Simulation summary

At the DFT-HSE06 level, magnesium hafnate (MgHfO3) (R-3, rhombohedral) shows a theoretical smallest direct gap of 6.78 eV.

According to r2SCAN+rVV10, a (001)-oriented GaSr2 surface (Pnma, orthorhombic) has a work function φ of 2.51 eV.